Calculated properties

r²SCAN+rVV10 run on Sb4Si2Te13 (P2), no spin finished: heat of formation = -0.07 eV atom⁻¹
r2SCAN meta-GGA run on TiMnSb (P4/nmm) finished: heat of formation = -0.40 eV atom⁻¹